Computed values

Formula, Symmetry, Case, Functional, Strain energy per atom [meV per atom], Mean in-plane stress σ∥ (positive = tensile) [GPa]
Zn2SSe, P3m1, "+1% biaxial strain in the (0001) plane, other dimensions held", OFR2, 1.565, 1.647